Simulation summary

1. a free-standing (101) film of 8 cation layers cut from polar orthorhombic (Pca21) Hf0.5Zr0.5O2, polar axis c, Hf and Zr in alternate planes, with 1 H2O taken up on each face and 1 × (H⁺ taken off on the positive face and H⁺ added on the negative face) per 37 Å² cell: r2SCAN+rVV10 (remark: not checked against measurements) mean cation Bader charge Q<sub>B</sub> in cation layer 7 from the positively polarised surface 2.68 e, mean cation Bader charge Q<sub>B</sub> in cation layer 8 from the positively polarised surface 2.64 e
2. a free-standing (011) film of 8 cation layers cut from polar orthorhombic (Pca21) ZrO2, polar axis c, 1×2 cell, with 1 × (F⁻ added on the positive face and O replaced by F on the negative face) per 76 Å² cell: r2SCAN+rVV10 (remark: not checked against measurements; it may have no barrier to the lower form; only metastable) mean cation Bader charge Q<sub>B</sub> in cation layer 7 from the positively polarised surface 2.67 e, mean cation Bader charge Q<sub>B</sub> in cation layer 8 from the positively polarised surface 2.63 e
3. t-HfO<sub>2</sub> (100) slab in vacuum (P42/nmc, 8 cation layers), top and bottom surfaces each with 3 NH<sub>3</sub> added per 37 Å², Miller indices of the 3.6 × 3.6 × 5.2 Å cell: r2SCAN+rVV10 (remark: not checked against measurements; some molecules are loosely bound and turn easily; sensitive to the arrangement of H) mean cation q<sub>Bader</sub> (cation layer 7 from the higher-E<sub>vac</sub> face) 2.67 e, mean cation q<sub>Bader</sub> (cation layer 8 from the higher-E<sub>vac</sub> face) 2.62 e